Computed values

Nb5WC2N4 (Imm2), Ti substituting for Nb (site 1 of 3), 1 in 10 by r²SCAN -> substitution energy -0.23 eV
Ag$_{6}$BaSr$_{2}$ (P6/mmm, #191), zinc substituting for silver (Zn$_{Ag}$), 1 out of 18 by optPBE-vdW (remark: doubtful: it includes the strain energy of another functional's geometry) -> substitution energy 0.02 eV
Cd2SeTe (Pmc21), S substituting for Se, 1 in 8 by r²SCAN -> substitution energy -0.06 eV
CuMo$_{4}$NbPt$_{2}$ (P-4m2, #115), manganese substituting for copper (Mn$_{Cu}$), 1 out of 4 by r²SCAN -> substitution energy -0.44 eV
Ca$_{3}$InNa$_{3}$P$_{4}$ (P6$_{3}$mc, #186), lithium substituting for sodium (Li$_{Na}$), 1 out of 12 by PET-OMAD-S (machine-learned potential) -> substitution energy -0.23 eV
Al$_{4}$IrNi$_{2}$Ru (R-3m, #166), copper substituting for iridium (Cu$_{Ir}$), 1 out of 4 by r²SCAN+SOC -> substitution energy 1.32 eV
WP2 (Cmc21), Se substituting for W, 1 in 12 by PET-OMat-S (machine-learned potential) -> substitution energy 3.59 eV
AuKSe (Cmcm, #63), magnesium substituting for gold (Mg$_{Au}$), 1 out of 8 by HSE06 (remark: doubtful: it includes the strain energy of another functional's geometry) -> substitution energy 0.43 eV